Formula, Symmetry, Method, Volume-normalized absorption cross section of a small nanosphere in water (400–700 nm) [μm²/μm³], Volume-normalized absorption cross section of a small nanosphere in water (700–1350 nm) [μm²/μm³]
shandite-type Pb2Ni3Se2, R-3m, r2SCAN meta-GGA, 14, 5.8